Calculated properties

CaLa2P4Ti in P2/m, monoclinic by r2SCAN → density 4.350 g/cm³, average distance from each atom to its closest neighbor 2.749 angstrom, a 6.905 angstrom, cell length b 4.054 angstrom, c lattice constant 7.074 angstrom, ∠(a, c) of the conventional cell 109.3 deg
CaMgO6Sn2 in Pmn21, orthorhombic by r2SCAN → density 5.642 g/cm³, average distance from each atom to its closest neighbor 2.085 angstrom, a 7.804 angstrom, cell length b 5.589 angstrom, c lattice constant 5.369 angstrom, ⟨dNN⟩ (Sn site, 6-fold coordination) 2.070 angstrom
Hg4ZnTe5 in R-3m by r2SCAN → density 9.122 g/cm³, average distance from each atom to its closest neighbor 2.992 angstrom, a 4.245 angstrom, c lattice constant 52.69 angstrom, ⟨dNN⟩ (Hg site, 6-fold coordination) 3.047 angstrom
S5SeTe2Zr4 in P1, triclinic by r²SCAN+D3(BJ) → density 4.660 g/cm³, average distance from each atom to its closest neighbor 2.622 angstrom, a 7.294 angstrom, cell length b 7.308 angstrom, c lattice constant 7.514 angstrom, ⟨dNN⟩ (Zr site, 6-fold coordination) 2.665 angstrom
Co2CuHf3 in P-3m1, trigonal by PBEsol → density 12.75 g/cm³, average distance from each atom to its closest neighbor 2.690 angstrom, a 4.442 angstrom, c lattice constant 10.93 angstrom, ⟨dNN⟩ (Cu site, 8-fold coordination) 2.735 angstrom
Ge4N3P5 in R3, rhombohedral by r2SCAN → density 4.789 g/cm³, average distance from each atom to its closest neighbor 1.935 angstrom, a 7.864 angstrom, c lattice constant 9.465 angstrom, ⟨dNN⟩ (Ge site, 6-fold coordination) 2.372 angstrom
AuIn2 in Fm-3m, cubic, +1.5% biaxial strain in the (110) plane by r2SCAN → density 9.835 g/cm³, average distance from each atom to its closest neighbor 2.848 angstrom, minimum first-shell distance around In 2.848 angstrom, longest In bond length in the first coordination shell 2.874 angstrom, strain perpendicular to the (110) plane -1.622 %; vs experimental value: unstrained AuIn2 (Fm-3m): density 10.3 g/cm³
Se3Sn in P4/nmm, tetragonal by PBEsol → density 6.116 g/cm³, average distance from each atom to its closest neighbor 2.769 angstrom, a 3.872 angstrom, c lattice constant 12.88 angstrom, ⟨dNN⟩ (Se site, 6-fold coordination) 2.947 angstrom